Computed values

Crystal; Symmetry; Method; Result
U2Al3C4; P63/mmc; r2SCAN; "first-neighbor distance r(Al–C) 1.97 Å; first-neighbor distance r(U–C) 2.48 Å"
orthorhombic Co2TiScSb2; Pmn21; r2SCAN; "first-neighbor distance r(Ti–Co) 2.45 Å; first-neighbor distance r(Co–Sb) 2.51 Å; first-neighbor distance r(Sc–Co) 2.61 Å"